{"formula": "γ-titanium monoaluminide", "xc": "PBEsol", "average DOS within approximately ±0.2 eV of the Fermi level [states/eV per atom]": 0.899, "⟨v_F⟩ [10⁵ m/s]": 3.734}